Q: What does HSE06@PBE give for a nanosheet of SnGe$_3$S$_4$Se$_4$ (remark: doubtful)?
A: The electron affinity χ is 5.33 eV.